DFT results

K3LiMgNiAs2S2 in P2221, No. 17 by HSE06 -> theoretical smallest direct band-gap energy Eg,dir 1.45 eV, theoretical band gap with SOC 1.45 eV
In2WO6 in P321, No. 150 by HSE06 -> theoretical smallest direct band-gap energy Eg,dir 4.23 eV
TmCuZn2O4 in P-3m1, No. 164 by HSE06 (remark: 4f levels left out) -> theoretical smallest direct band-gap energy Eg,dir 3.53 eV
CsNaCa4SiAs2 in P2/m, No. 10 by r²SCAN -> theoretical smallest direct band-gap energy Eg,dir 1.11 eV
ordered Hg0.5Zn0.5As2 in P21/c, No. 14 by HSE06 -> theoretical smallest direct band-gap energy Eg,dir 0.76 eV, density ρ 6.15 g/cm³
double perovskite Sr2NdTaO6 by HSE06 (remark: 4f levels left out) -> theoretical smallest direct band-gap energy Eg,dir 5.44 eV
CsOH·3H2O in P21/c, No. 14 by HSE06 -> theoretical smallest direct band-gap energy Eg,dir 6.51 eV
dolomite-type SrSn(BO3)2 in R-3, No. 148 by HSE06 -> theoretical smallest direct band-gap energy Eg,dir 6.37 eV, theoretical band gap with SOC 5.85 eV
K3LaAs2 in Ibam, No. 72 by HSE06 -> theoretical smallest direct band-gap energy Eg,dir 1.49 eV, theoretical band gap with SOC 1.37 eV
ZnBe3Te4 in I-42m, No. 121 by HSE06 -> theoretical smallest direct band-gap energy Eg,dir 2.75 eV, theoretical band gap with SOC 2.44 eV
TiO2 in P6222, No. 180 by HSE06 -> theoretical smallest direct band-gap energy Eg,dir 5.20 eV, density ρ 2.26 g/cm³, decomposition energy ΔEd (compound minus competing phases) 74 meV per atom [expt.: TiO2 (anatase, I41/amd): smallest direct gap = 3.5 eV; TiO2 (phase not stated): density = 4.26 g/cm³]
Rb2MgSiS4 in Fddd, No. 70 by HSE06 -> theoretical smallest direct band-gap energy Eg,dir 4.30 eV, density ρ 2.45 g/cm³, decomposition energy ΔEd (compound minus competing phases) -5 meV per atom
TmCuO2 in R-3m, No. 166 by HSE06 (remark: 4f levels left out) -> theoretical smallest direct band-gap energy Eg,dir 4.05 eV, theoretical band gap with SOC 3.94 eV
ordered Hf0.5Zr0.5O2 in P21, No. 4 by HSE06 -> theoretical smallest direct band-gap energy Eg,dir 5.41 eV
La2O2(O2) in P21/c, No. 14 by r²SCAN -> theoretical smallest direct band-gap energy Eg,dir 4.17 eV
HfW2O8 in P-31c, No. 163 by HSE06 -> theoretical smallest direct band-gap energy Eg,dir 5.14 eV, theoretical band gap with SOC 4.93 eV
V2Mo2O11 in P1, No. 1 by HSE06 -> theoretical smallest direct band-gap energy Eg,dir 2.67 eV, theoretical band gap with SOC 2.67 eV
KYO2 in P63/mmc, No. 194 by HSE06 -> theoretical smallest direct band-gap energy Eg,dir 5.72 eV, theoretical band gap with SOC 5.69 eV, density ρ 4.15 g/cm³, decomposition energy ΔEd (compound minus competing phases) -122 meV per atom
AgMgBeAlTe4 in I-4, No. 82 by HSE06 -> theoretical smallest direct band-gap energy Eg,dir 2.82 eV
ordered SrSe0.75S0.25 in Pm-3m, No. 221 by HSE06 -> theoretical smallest direct band-gap energy Eg,dir 3.14 eV, theoretical band gap with SOC 3.02 eV
Ba9As2Se6 in Cmcm, No. 63 by r²SCANh -> theoretical smallest direct band-gap energy Eg,dir 1.74 eV, theoretical band gap with SOC 1.72 eV, density ρ 4.75 g/cm³, decomposition energy ΔEd (compound minus competing phases) 30 meV per atom
GaSbTe in Pnma, No. 62 by r²SCAN -> theoretical smallest direct band-gap energy Eg,dir 0.66 eV, theoretical band gap with SOC 0.31 eV
Sm3YPt4O14 in R-3m, No. 166 by HSE06 (remark: 4f levels left out) -> theoretical smallest direct band-gap energy Eg,dir 3.39 eV, theoretical band gap with SOC 2.83 eV
SrCu2GeSe4 in Ama2, No. 40 by HSE06 -> theoretical smallest direct band-gap energy Eg,dir 1.85 eV, theoretical band gap with SOC 1.70 eV
Ca2Ge3O8 in R-3c, No. 167 by HSE06 -> theoretical smallest direct band-gap energy Eg,dir 3.20 eV
CaSm4CdNi2O12 in P-1 by HSE06 (remark: 4f levels left out) -> theoretical smallest direct band-gap energy Eg,dir 2.59 eV, theoretical band gap with SOC 2.42 eV
layered perovskite BaLa2In2O7 by HSE06 -> theoretical smallest direct band-gap energy Eg,dir 4.10 eV, theoretical band gap with SOC 4.10 eV, density ρ 6.89 g/cm³, decomposition energy ΔEd (compound minus competing phases) -1 meV per atom
LiCu2TaO4 in C2/c by HSE06 -> theoretical smallest direct band-gap energy Eg,dir 3.55 eV, theoretical band gap with SOC 3.43 eV, density ρ 6.59 g/cm³, decomposition energy ΔEd (compound minus competing phases) 31 meV per atom
Cs4Mg3As2S2 in Cccm, No. 66 by HSE06+D3 -> theoretical smallest direct band-gap energy Eg,dir 1.59 eV, density ρ 3.68 g/cm³
Cs2NaYH6 in Fm-3m, No. 225 by PBE0 -> theoretical smallest direct band-gap energy Eg,dir 4.72 eV, theoretical band gap with SOC 4.65 eV, density ρ 3.22 g/cm³, decomposition energy ΔEd (compound minus competing phases) 68 meV per atom
LuY2CuO6 in P-1 by HSE06 -> theoretical smallest direct band-gap energy Eg,dir 2.46 eV
ordered LiBr0.25Cl0.75 in Pm-3m, No. 221 by HSE06 -> theoretical smallest direct band-gap energy Eg,dir 7.29 eV